First-principles data

| compound | symmetry | case | method | remark | result |
|---|---|---|---|---|---|
| rock-salt InN | Fm-3m | (001) surface, 18.6 Å film | GGA-PBE | doubtful | mean density of states in a window of roughly ±0.2 eV centred on E_F 0.041 states/eV per atom |
| InBP2 | R3m | (11-20) surface, 9.1 Å film | DFT-LDA | - | calculated minimum direct band gap 0.474 eV |
| hexagonal boron nitride (BN) | P6̄m2 | 2D form, number of layers: 2 | vdW-DF-cx | doubtful | electron band mass 0.85 m_0 |
| orthorhombic Ni₂InSb | Pmn2₁ | (100) face, 3.8 Å thick film | AM05 | doubtful: it includes the strain energy of another functional's geometry | surface formation energy 1.21 J/m^2 |